{"compound": "gas-phase reaction Ta(OH) → Ta + OH", "method": "ωB97M(2)//PBE0-D3(BJ)", "remark": "not checked against measurements; spin-orbit coupling is treated only roughly", "BDE at 298 K [kJ/mol]": 459.0}
{"compound": "4H-SiC(0001), with one H on each top Si atom, after replacing 12.2 H per nm² by F", "system": "removal of one surface atom as CF4(g), 0.98 nm² supercell", "method": "HSE06//r²SCAN+rVV10", "remark": "not checked against measurements; a rebuilt layer, which a real surface needn't reach; an upper bound; on the hexagonally stacked one of this polytype's two terraces", "removal energy of the most easily removed site found, with surface species providing any ligands [eV]": 14.40}
{"compound": "amorphous oxide with a metal composition of In:Ga:Zn = 1:1:2", "system": "In atom (bonded to 6 O at 2.07 to 2.22 Å), quenched structure 6, no defects", "method": "LAK on r²SCAN geometries", "remark": "such values missed their lab check, which had only other elements; a learned potential made the glass", "¹¹⁵In NQCC (C_Q) [MHz]": 69}
{"compound": "hydroxylated m-HfO2(001) (7.6 bridging OH nm⁻²) after exchange of 3.8 OH nm⁻² for Br", "system": "1.05 nm² supercell", "method": "r²SCAN+rVV10", "average Bader charge on added Br atoms coordinated to 1 Hf [e]": -0.67, "mean Br-Hf bond length for added bromine bonded to 1 Hf [Å]": 2.697}
{"compound": "aqueous equilibrium [Ni(H2O)6]²⁺ + C10H12N2O8⁴⁻ ⇌ [Ni(C10H12N2O8)(H2O)]²⁻ + 5 H2O", "system": "ligand, in any protonation state: ethylenediaminetetraacetate", "method": "LC-ωPBE-D3(BJ)/SMD//B3LYP-D4 with no outer waters", "remark": "the same calculation in ωB97M-V/SMD missed its lab check; the method's mean absolute error on like measurements is 8.8 log units; a species may have a lower form", "log K for binding at 25 °C": 49.3}
{"compound": "reaction Mo((CH3)3CNH)N* → Mo((CH3)3CN)N* + H* on Mo/N-terminated β-Mo2N(001)", "method": "harmonic transition-state theory on optB88-vdW//rev-vdW-DF2", "remark": "the same calculation in rev-vdW-DF2 missed its lab check on barriers; the program warned about an electronic state", "log10 of the reverse reaction rate per site in s⁻¹ at unit coverages and 300 °C": 2.1}
{"compound": "gas-phase reaction ZrCl3(O2CH) → ZrHCl3 + CO2", "method": "r²SCAN-D4//PBE0-D3(BJ)", "remark": "not checked against measurements", "ΔH(298 K) of reaction [kJ/mol]": 177.8}
{"compound": "distorted, bare (100) slab of cubic TaN", "system": "surface N atom (bonded to 5 Ta, and to Mo of the adsorbate; 0.5 Å below the adsorbate-free surface's top heavy atom) beside reacted MoF6 (split into F5Mo (on N and Ta) and F (on Ta)), θ = 0.65 nm⁻²", "method": "RPBE ΔSCF on r²SCAN+rVV10 geometries", "remark": "its lab check passed, but had no case like this; the thin slab distorts; the surface is metastable, as it has a lower form; the slab is probably too thin, so it may be 0.4 eV off; other products may be lower", "nitrogen 1s electron binding energy below the Fermi level after calibration against a single experimental peak [eV]": 398.01, "N 1s binding energy shift relative to the substrate peak [eV]": -0.44}
{"compound": "SiH2I2 on Co/Si-terminated CoSi2(110)", "method": "r²SCAN+rVV10//rev-vdW-DF2", "remark": "the same calculation in rev-vdW-DF2 missed its lab check on binding energies", "harmonic Gibbs free energy of adsorption at 10 Pa and 200 °C [eV]": 0.25, "harmonic Gibbs free energy of adsorption at 10 Pa and 300 °C [eV]": 0.51, "harmonic Gibbs free energy of adsorption at 10 Pa and 400 °C [eV]": 0.77}
{"compound": "the reaction Ru(dmbd)(CO)* → Ru(dmbd)* + CO* on Al-terminated RuAl(100)", "system": "dmbd: 2,3-dimethylbutadiene", "method": "harmonic transition-state theory on RPBE//rev-vdW-DF2", "log10 of the forward rate constant in s⁻¹ at 200 °C": -8.3, "log10 of the forward rate constant in s⁻¹ at 300 °C": -4.5, "log10 of the forward rate constant in s⁻¹ at 400 °C": -1.9, "log10 of the reverse reaction rate per site in s⁻¹ at unit coverages and 300 °C": 6.6}
{"compound": "amorphous oxide with a metal composition of In:Ga:Zn = 2:1:3", "system": "O atom (bonded to 1 In, 1 Ga and 2 Zn; 2.80 Å from the defect) at interstitial H (charge -1; as H on metal; nearest metals Zn at 1.6 Å, Zn at 1.9 Å, Zn at 2.8 Å, Zn at 3.0 Å and In at 3.1 Å)", "method": "r2SCAN meta-GGA", "remark": "not checked against measurements; a learned potential made the glass; the structure isn't a minimum in HSE06; usually not the lowest form at this charge; without the cell's charged background, about 0.2 eV higher per unit of positive charge; with the core hole its sign may differ", "O 1s XPS binding energy shift (initial-state approximation) referenced to the mean of all O sites in the defect-free film [eV]": 0.56, "O 1s binding energy shift in the initial-state approximation, relative to the same atom without the defect [eV]": -0.16}
{"compound": "aqueous half-reaction [VOF4(OH)]²⁻ + H⁺ + e⁻ ⇌ [VOF4]²⁻ + H2O", "method": "LC-ωPBE-D3(BJ)/SMD//B3LYP-D4 with no outer waters", "remark": "the same calculation in ωB97M-V/SMD missed its lab check; the method's mean absolute error on like measurements is 0.44 V", "E° vs SHE [V]": 1.61}